First-principles data

At the HISS+SOC level, the (010) surface of PbSn2Te3 (space group Immm) (6.3 Å film) shows an ionization potential of 4.39 eV.
According to mBEEF, a sheet of ZrICl (space group C2/m) (2 layers) has an ionization potential of 4.49 eV.
In the lab, SnS (Pnma) shows an ionisation energy of 4.71 eV (single crystal, 300 K, XPS). According to LAK, the (110) surface of SnS (space group I4/m) (11.8 Å film) has an ionization potential of 5.43 eV.
According to WC, the (010) face of zinc tungsten oxide ZnWO₄ (space group P2₁/c, monoclinic) (7.0 Å film) has an ionization potential of 7.14 eV.
According to HSE06, the (110) face of titanium molybdenum germanide TiMoGe₄ (space group F222, orthorhombic) (8.5 Å film) has an ionization potential of 4.32 eV.
According to r2SCAN, the (010) face of potassium mercury chloride K₂HgCl₄ (space group C2/m, monoclinic) (4.2 Å film) has an ionization potential of 7.28 eV.
According to optB88-vdW, the (010) surface of BaWN3 (space group C2/m) (7.7 Å film) has an ionization potential of 3.11 eV.
According to HSE06, the (100) face of calcium titanium nitride CaTiN₂ (space group Pmmn, orthorhombic) (9.0 Å film) has an ionization potential of 4.17 eV.
According to PBEsol, an alpha-AgVO₃(001) slab (space group C2/c, monoclinic) (10.6 Å film) has an ionization potential of 6.97 eV.
At the HSE06 level, a MgCdSeTe(11-20) slab (space group R3m, rhombohedral) (4.4 Å film) shows an ionization potential of 6.41 eV.
At the r2SCAN level, the (100) face of tantalum aluminum oxide Ta₂AlO₆ (space group P4₂/mnm, tetragonal) (9.3 Å film) shows an ionization potential of 4.96 eV.
At the MS1 level, the (010) face of yttrium scandium indium selenide Y₂ScIn₃Se₆ (space group C2/m, monoclinic) (12.0 Å film) shows an ionization potential of 3.90 eV.